DFT results

| Crystal | Symmetry | Theory | Mixing energy relative to InSb and InAs in the P63mc structure [meV/atom] |
|---|---|---|---|
| AsIn$_3$Sb$_2$ | Cmc2$_1$ | DFT-PBEsol | 6.166 |